When the aqueous cleavage of the Sn-O bond of Sn(CH3)(OH)2-OSn(OH)2CH3 (a cluster model of a tin-oxo resist) by HF with H3O⁺ (3 further explicit waters, etchant at 1 mol/L, its parts already together, a path on which the metal first binds the new group) is calculated with LC-ωPBE-D3(BJ)/SMD//B3LYP-D4 (remark: this method missed its lab check; includes the metal's uptake of water; the metal may hold too few waters; forms with a further bridge, which can be much lower, were left out), the Gibbs energy of the intermediate relative to the separated reactants (with the bond whole and a new group other than water on the metal, 25 °C) is -91.5 kJ/mol, the Gibbs energy of the second transition state relative to the separated reactants (Sn-O breaks and H transfer, 25 °C) is -55.0 kJ/mol and the Gibbs energy of the product complex relative to the separated reactants (25 °C) is -76.8 kJ/mol.

When hydrolysis of the Ga–As bond in the GaAs cluster model Ga(OH)$_2$(H$_2$O)-AsH$_2$ by H2O in aqueous solution (4 further explicit waters, in pure water, hydrolysis) is calculated with r2SCAN-D4/SMD//B3LYP-D4 (remark: this method missed its lab check; includes the metal's uptake of water; the metal may hold too few waters), the Gibbs energy of the intermediate relative to the separated reactants (with the bond whole and no new group other than water on the metal, 25 °C) is 7.2 kJ/mol.

When the aqueous cleavage of the Ga-Sb bond of GaCl2(H2O)-SbH2 (a cluster model of GaSb) by acid hydrolysis with H3O⁺ (3 further explicit waters, etchant at 1 mol/L, hydrolysis) is calculated with r2SCAN-D4/SMD//B3LYP-D4 (remark: this method missed its lab check; includes the metal's uptake of water; the metal may hold too few waters), the Gibbs energy of the intermediate relative to the separated reactants (with the bond whole and no new group other than water on the metal, 25 °C) is 49.6 kJ/mol.